Simulation summary

When Mo₄Ta₃ (I4/mmm) is calculated with DFT-r2SCAN, the near-Fermi-level density of states (DOS, window half-width ≈ 0.2 eV) is 0.504 states/eV per atom.